With r2SCAN, we obtain for dissolved Ge in ZrB2 in P6/mmm (rich limits set by the pure elements or spontaneous vacancies, ignoring other compounds) (remark: this method missed its lab check; may not be converged with the cell's size; this route is in doubt) an equilibrium Ea for Zr-vacancy-assisted diffusion from the ground-state site, Zr-rich of 13.83 eV and an equilibrium activation energy for diffusion by the Zr vacancy mechanism, relative to its most stable site (B-rich limit) of 5.83 eV.
With optB86b-vdW on r2SCAN geometries, we obtain for Au solute in ZrSi2 in #63 (rich limits set by the pure elements or spontaneous vacancies, ignoring other compounds) (remark: the same calculation in r2SCAN missed its lab check) an equilibrium Ea for Zr-vacancy-assisted diffusion from the ground-state site, Zr-rich of 11.94 eV, an equilibrium activation energy for diffusion by the Si vacancy mechanism, relative to its most stable site (Zr-rich limit) of 1.48 eV, an equilibrium activation energy for diffusion by the Zr vacancy mechanism, relative to its most stable site (Si-rich limit) of 6.92 eV and an equilibrium Ea for Si-vacancy-assisted diffusion from the ground-state site, Si-rich of 2.48 eV.